With r²SCAN with semicore states, we obtain for an O atom (bonded to 1 Ga and 2 Zn at 1.80 to 1.93 Å) in amorphous multicomponent oxide with In, Ga and Zn cations in a mole ratio of 1:3:6 (defect-free, melt-quenched sample 4) (remark: such values missed their lab check; a learned potential made the glass) a quadrupole coupling C_Q of ¹⁷O of 4.96 MHz.

With r²SCAN on r²SCAN+rVV10 geometries, we obtain for one Cl2 molecule in organosilicate glass (SiCOH) with CH2 as a quarter of its bridges (modelled as Si32C16O48H32) (at one cell's lowest site, centred 2.44 Å from the nearest atom of the undisturbed glass, closest contact Cl to H 2.62 Å) (remark: not checked against measurements; the glass is a bond-switching model; for the intact gas, which may also react with the glass) a solution energy (from the free gas, negative if bound) of -0.11 eV.

Calculations on the gas-phase reaction Al(CH3CH(CH3)O)(CH3)2 + Si(NH2)4 → Al(CH3)2(NH2) + Si(NH2)3(OCH(CH3)2) (second reactant: a molecular model of an amino group; surface modeled: silicon nitride) with PBE0-D3(BJ)//ωB97X-D3(BJ) (remark: not checked against measurements; the pair has a much lower bound form, so the molecule may stay on the site instead) yield a reaction enthalpy at 298 K of -3.2 kJ/mol.

Calculations on a Ga atom (bonded to 5 O; to 4 O without the defect; 3.77 Å from the defect) at interstitial H (charge -1; as H on metal; nearest metals Ga at 1.6 Å, Zn at 2.1 Å, Ga at 2.7 Å, Ga at 3.1 Å and Ga at 3.2 Å) in amorphous multicomponent oxide with In, Ga and Zn cations in a mole ratio of 1:2:1 with r²SCAN (remark: such values missed their lab check; a learned potential made the glass; usually not the lowest form at this charge; includes a lasting rearrangement of the glass) yield a quadrupole coupling C_Q of ⁷¹Ga of 14.1 MHz and a field-gradient asymmetry η of 0.34.

With r²SCAN, we obtain for cation-anion co-doped m-HfO₂ (P21/c), Sc on 6.25% of cation sites, F on 3.12% of anion sites (no applied stress, one SQS realization with cell contents Hf₃₀Sc₂O₆₂F₂) a mean static permittivity (at fixed strain) of 17.3, a lowest principal static permittivity (at fixed strain) of 14.5, a middle principal static permittivity (at fixed strain) of 18.0 and a highest principal static permittivity (at fixed strain) of 19.4.

Calculations on Ru₂Al₃ (I4/mmm) (after r2SCAN structural relaxation) with HSE06 + Boltzmann transport with a constant relaxation time (remark: the same calculation in r2SCAN missed its lab check on Hall coefficients for a constant mean free path; so anisotropic that a polycrystal's value can lie far from the mean) yield an ordinary weak-field Hall coefficient at 295 K (negative if electron-like) (field along a) of 3.85 ×10⁻¹⁰ m³/C, an ordinary weak-field Hall coefficient at 295 K (negative if electron-like) (field along c) of 3.21 ×10⁻¹⁰ m³/C and an ordinary weak-field Hall coefficient at 295 K (negative if electron-like) (averaged over directions) of 3.63 ×10⁻¹⁰ m³/C.

Calculations on the reaction (Cp)* → cyclo[CCHCHCHCH]* + H* on Ni-terminated δ-Ni2Si(100) (axes b < a < c) with r²SCAN+rVV10//rev-vdW-DF2 (remark: the same calculation in rev-vdW-DF2 missed its lab check) yield an activation barrier from the adsorbed reactant of 0.87 eV.

With RPBE//r²SCAN+rVV10, we obtain for the reaction O-H* + (O)2HfCl2* → (O)3HfCl* + HCl (later ligand exchange; following O-H* + HfCl4 → O-HfCl3* + HCl and then O-H* + O-HfCl3* → (O)2HfCl2* + HCl; the grafted Hf is bonded to two O and two OH of the surface) on α-phase Al₂O₃(0001) surface after hydroxylation, with an areal density of bridging OH of 15.3 nm⁻² (1.37 nm² simulation cell) (remark: not checked against measurements) a reaction energy (to the separated products) of 0.73 eV, a reaction energy (to the separated products, at the best site found) of 0.70 eV, a reaction energy (to the adsorbed products, before desorption) of 0.88 eV and a desorption energy of the gaseous product of -0.16 eV.

Calculations on the reaction hexyne → C6H10* (in which the surface's Si-N bond parts; hexyne = 3-hexyne) on NH₂/NH-terminated amorphous Si₃N₄ (4.3 NH₂/nm², 4.3 NH/nm²) (1.16 nm² periodic slab model) with HSE06-D3(BJ)//r²SCAN+rVV10 (remark: r2SCAN+rVV10 missed its lab check on barriers; its edge-sharing tetrahedra may be unusually reactive; one patch of a glass that a learned potential made; the adsorbed and transition states count from slightly different forms of the surface; the reference surface relaxed to a lower form; the slab has a lower form; the surface rearranged as it relaxed) yield an activation barrier (from the adsorbed state) of 2.08 eV.

With LAK + defect scattering theory, we obtain for argon displaced off-center from the niobium lattice site in Nb (Im3̄m) a residual resistivity in the dilute limit of 7.22 μΩ cm per at.%.

With r²SCAN+rVV10, we obtain for one He atom in hydrogenated amorphous silicon carbonitride (SiCN:H) with 21% H (modelled as Si46N32C26H28) (at one cell's bottleneck, in a ring of 6 Si, 4 C and 2 N atoms, centred 1.35 Å from the nearest atom of the undisturbed glass, closest contact He to H 1.80 Å) (remark: not checked against measurements; the glass is a bond-switching model) a barrier to permeation (highest point of the easiest path through the glass, relative to the free gas) of 1.27 eV, a barrier to diffusion (highest point of the easiest path through the glass, relative to the lowest site) of 1.31 eV and a zero-point correction to the barrier to permeation of 0.08 eV.

With PBEsol on HSE06 geometries, we obtain for a C dangling bond (backed by three C, a C on a Si site of the top layer) (charge +1; 1.2 Å into the 4H-SiC from the interface at the Si face (0001) of 4H-SiC; nearest its centre are C at 0.0 Å, C at 1.5 Å and C at 1.5 Å) in a stack of SiO2 on the polar faces of 4H-SiC (model 4) (remark: atoms' shifts narrowly missed their lab check; one small model of the interface) an initial-state Si 2p binding-energy shift caused by the defect (mean over 2 atoms 3.1 Å from the defect's centre) of 0.56 eV and an initial-state C 1s binding-energy shift caused by the defect (mean over 3 atoms 3.6 Å from the defect's centre) of 0.42 eV.

With r²SCAN, we obtain for an O atom (bonded to 1 In, 1 Ga and 1 Zn; 3.09 Å from the defect) at an O vacancy (charge +2; the missing O was bonded to 1 In and 2 Ga; nearest metals In at 2.3 Å, Ga at 2.5 Å, Zn at 2.9 Å, Ga at 3.1 Å and Ga at 3.5 Å) in low-density amorphous InGaZnO₄ (5.53 g/cm³) (remark: such values missed their lab check; a learned potential made the glass; the sign means little, as η is near 1) a quadrupole coupling C_Q of ¹⁷O of 4.70 MHz and a field-gradient asymmetry η of 0.95.

With PBE0-D3(BJ)//ωB97X-D3(BJ), we obtain for dissociative electron ionisation of an isolated RuF₃(NH₂) molecule into RuF₃⁺, neutral NH₂ and 2 outgoing electrons (remark: not checked against measurements; a ground state's spin is unsure) a thermochemical threshold energy at 0 K of 13.09 eV.

Calculations on Lu,Nb-codoped polar orthorhombic ZrO₂ (Pca2₁) with 3.12% Lu and 3.12% Nb on the cation sites (zero stress, single Zr₃₀LuNbO₆₄ SQS, single domain, axis 1 ∥ long axis, axis 3 ∥ P (fluorite reference)) with r²SCAN+rVV10 (remark: not checked against measurements) yield an elastic constant C11 of 368 GPa, an elastic constant C22 of 384 GPa, an elastic constant C33 of 370 GPa, an elastic constant C23 of 125 GPa, an elastic constant C13 of 107 GPa and an elastic constant C12 of 143 GPa.

With rev-vdW-DF2, we obtain for Si(nPr)Cl3 adsorbed on bare W(110) (molecularly adsorbed at 0.88 per nm²) (remark: at best metastable, as a reacted form is lower in r2SCAN+rVV10) a shortest bond from adsorbate Cl to surface W of 2.72 Å.

Calculations on the gas-phase dissociative ionization e⁻ + In(dmae) → In⁺ + dmae + 2 e⁻ (dmae: 2-dimethylaminoethoxo) with B2GP-PLYP-D3(BJ)//ωB97X-D3(BJ) (remark: not checked against measurements) yield a thermochemical threshold energy at 0 K of 9.75 eV.

Calculations on the [Pb(C₂H₆O₇P₂)(H₂O)₃] species in an aqueous medium (roughly square pyramidal, singlet, ligand bound by 2 phosphoryl O, protonated at alcohol O and phosphoryl O ×2; ligand, in any protonation state: 1-hydroxyethane-1,1-diphosphonate) with B3LYP-D4/C-PCM with no outer waters yield a shortest bond length from Pb to the ligand's phosphoryl O of 2.440 Å, a longest bond length from Pb to the ligand's phosphoryl O of 2.497 Å, a shortest bond length from Pb to water of 2.617 Å and a longest bond length from Pb to water of 2.726 Å.

With optB88-vdW//rev-vdW-DF2, we obtain for the reaction Ru(cod)(CO)3* + O* → Ru(cyclo[CCH2CH2CHCHCH2CH2CH])(CO)3* + OH* on Ru(0001) (cod: 1,5-cyclooctadiene) (remark: this method puts whole depositions too far uphill; a ligand is bound by another atom than usual) a reaction energy (each species adsorbed separately) of 0.54 eV.

Calculations on Nb2Se (C2/m) (r2SCAN structure, axes b < c < a) with PBEsol + Boltzmann transport with a constant relaxation time (remark: the same calculation in r2SCAN missed its lab check on Hall coefficients for a constant mean free path) yield an ordinary weak-field Hall coefficient at 295 K (negative if electron-like) (averaged over directions) of -6.24 ×10⁻¹⁰ m³/C.

Calculations on the H₃PO₄-assisted hydrolysis of the Si–Si bond in the silicon cluster model SiH₂(SiH₃)-SiH₃ in aqueous solution (adduct-free direct pathway, 1 M etchant, 3 added explicit waters) with ωB97M-V/SMD//B3LYP-D4 (remark: this method missed its lab check; the change with temperature is unreliable) yield a Gibbs energy barrier at 80 °C (largest rise from the reactants or any minimum reached first) of 153.0 kJ/mol, a log10 of the Eyring rate per bond in s⁻¹ (80 °C, 1 mol/L of etchant) of -9.8, a Gibbs energy barrier at 160 °C (largest rise from the reactants or any minimum reached first) of 167.8 kJ/mol and a log10 of the Eyring rate per bond in s⁻¹ (160 °C, 1 mol/L of etchant) of -7.3.

With r²SCAN, we obtain for H interstitial in a metal–insulator–metal stack of amorphous HfO₂ with W(110) electrodes (interface 1, 1.6 Å from the electrode's surface plane, 8.8×10¹³ /cm²) (remark: one site in one model) a number of Bader electrons that the electrode gains from the defect of -0.38, a length of the H atom's shortest bond, to W of 1.78 Å and a Bader charge of the H atom of -0.47 e.

Calculations on t-Hf₀.₅Zr₀.₅O₂:Gd (P42/nmc) with 6.25% Gd on the cation sublattice and 1.56% charge-compensating V_O on the O sublattice (epitaxial constraint: polar phase (111), biaxial strain +3%, orientation of lowest energy for this phase, 1 SQS, Hf₁₅Zr₁₅Gd₂O₆₃) with r²SCAN (remark: the same calculation in r2SCAN+rVV10 missed its lab check; the tetragonal cell is distorted, and is tetragonal only on average) yield a mean static permittivity (at fixed strain) of 32.4, a static permittivity normal to the film (at fixed strain, with its fourfold axis at about 55° to the film's normal) of 24.1, a lowest principal static permittivity (at fixed strain) of 22.5, a middle principal static permittivity (at fixed strain) of 28.5 and a highest principal static permittivity (at fixed strain) of 46.3.

With PBE0-D3(BJ), we obtain for gaseous WOI a W-I distance (centre to ligand) of 2.642 Å, a W-O distance (centre to ligand) of 1.678 Å, an intrinsic atomic orbital charge on the central W of 0.92 e and a Bader charge on the central W of 1.38 e.